First-principles data

Formula; Symmetry; System; Functional; Remark; Result
monoclinic hafnium oxide; -; complex formed by a tungsten substitutional on hafnium and an oxygen self-interstitial (W_Hf–O_i), charge +1, spin 1/2, about C1 symmetry, nucleus: O with 3 Hf at 2.05 to 2.11 Å, 4.35 Å from the atom with the most spin; r2SCAN on HSE06 geometries; "this charge is never the stable one; in a test radical the isotropic part was over 25% off the all-electron value"; "¹⁷O hyperfine coupling (A_xx + A_yy + A_zz)/3 -6.60 MHz; ¹⁷O anisotropic hfi parameter (A∥ − a)/2 -3.64 MHz"
HZO; Pc, No. 7; complex formed by a silicon substitutional on hafnium and interstitial hydrogen (Si_Hf–H_i), polar orthorhombic phase, Hf and Zr in alternate (001) planes, charge 0, spin 1/2, about C1 symmetry, nucleus: O with 1 H at 1.00 Å, 2 Zr at 2.17 to 2.29 Å and 1 Hf at 2.22 Å, 2.81 Å from the atom with the most spin; PBEsol on HSE06 geometries; this charge is never the stable one; "¹⁷O hyperfine coupling (A_xx + A_yy + A_zz)/3 -60.2 MHz; ¹⁷O anisotropic hfi parameter (A∥ − a)/2 -13.9 MHz; ¹⁷O NQCC -5.04 MHz; atomic spin population (Voronoi partitioning) 0.079 electrons"
alpha-alumina; R-3c, No. 167; interstitial nickel (Ni_i), charge +2, spin 1, about S6 symmetry, nucleus: O with 4 Al at 1.85 to 1.99 Å, 4.62 Å from the atom with the most spin, mean of 6 alike; r2SCAN on HSE06 geometries; in a test radical the isotropic part was over 25% off the all-electron value; "¹⁷O hyperfine coupling (A_xx + A_yy + A_zz)/3 -0.81 MHz; ¹⁷O anisotropic hfi parameter (A∥ − a)/2 -0.30 MHz"